HSE06 run on diamond cubic Si in Fd-3m, Au on Si's site next to Te on Si's site, charge 0, spin 1/2, about Cs symmetry, nucleus: Si with 4 Si at 2.32 to 2.36 Å, 3.84 Å from the atom with the most spin, mean of 2 alike (remark: the isotropic part lacks core polarization) finished: isotropic ²⁹Si hyperfine coupling a = -18.6 MHz, axial ²⁹Si hyperfine coupling b (A∥ = a + 2b) = -2.61 MHz
PBEsol on HSE06 geometries run on zinc-blende GaP, Ga-site Si adjacent to P-site N, charge 0, spin 1/2, about Cs symmetry, nucleus: Si with 1 N at 1.83 Å and 3 P at 2.32 to 2.33 Å, part of the defect and with the most spin (remark: probably depends on the cell's size; the isotropic part lacks core polarization) finished: isotropic ²⁹Si hyperfine coupling a = -226 MHz, axial ²⁹Si hyperfine coupling b (A∥ = a + 2b) = -2.76 MHz
r2SCAN on HSE06 geometries run on 4H-SiC, C-site B adjacent to Si-site As, 4H polytype, charge +1, spin 1/2, on the quasi-cubic site of C and the quasi-cubic site of Si, about C1 symmetry, nucleus: Si with 4 C at 1.88 to 1.91 Å, 4.77 Å from the atom with the most spin (remark: probably depends on the cell's size; rough, as it's sensitive to the k-mesh; the isotropic part lacks core polarization) finished: isotropic ²⁹Si hyperfine coupling a = 7.98 MHz, axial ²⁹Si hyperfine coupling b (A∥ = a + 2b) = -3.02 MHz
HSE06 run on low quartz (SiO2), Si-site Zr adjacent to O-site S, charge +1, spin 1/2, about C1 symmetry, nucleus: Si with 3 O at 1.60 Å and 1 S at 2.13 Å, 2.13 Å from the atom with the most spin (remark: the isotropic part lacks core polarization) finished: isotropic ²⁹Si hyperfine coupling a = 26.5 MHz, axial ²⁹Si hyperfine coupling b (A∥ = a + 2b) = 0.53 MHz
DD-PBE0 on HSE06 geometries run on HfSiO4 in #141, Hf-site Mn, charge 0, spin 3/2, about C2v symmetry, nucleus: Si with 4 O at 1.63 to 1.64 Å, 3.68 Å from the atom with the most spin, mean of 2 alike (remark: the isotropic part lacks core polarization) finished: isotropic ²⁹Si hyperfine coupling a = -3.50 MHz, axial ²⁹Si hyperfine coupling b (A∥ = a + 2b) = -0.43 MHz
PBEsol on HSE06 geometries run on β-Si3N4 in #176, Si-site Ti adjacent to Si-site Mg, charge -1, spin 1/2, about C1 symmetry, nucleus: Si with 4 N at 1.72 to 1.74 Å, 1.74 Å from the atom with the most spin, the higher in isotropic coupling's size of 2 such (remark: the isotropic part lacks core polarization) finished: isotropic ²⁹Si hyperfine coupling a = 20.2 MHz, axial ²⁹Si hyperfine coupling b (A∥ = a + 2b) = 0.34 MHz
r2SCAN on HSE06 geometries run on zinc-blende Si0.5Ge0.5, interstitial vanadium, an ordered alloy, charge +1, spin 2, about Td symmetry, nucleus: Si with 4 Ge at 2.40 Å, 6.06 Å from the atom with the most spin, mean of 12 alike (remark: the ground state is unsure; a mean over unlike nuclei or directions; the isotropic part lacks core polarization) finished: isotropic ²⁹Si hyperfine coupling a = -2.65 MHz, axial ²⁹Si hyperfine coupling b (A∥ = a + 2b) = -0.16 MHz
HSE06 run on sinoite (Si2N2O), Si-site P adjacent to O-site F, charge -1, spin 1/2, about C1 symmetry, nucleus: Si with 1 O at 1.63 Å and 3 N at 1.70 to 1.73 Å, 4.7 Å from the atom with the most spin (remark: this charge is never the stable one; the isotropic part lacks core polarization) finished: isotropic ²⁹Si hyperfine coupling a = -45.7 MHz, axial ²⁹Si hyperfine coupling b (A∥ = a + 2b) = -2.31 MHz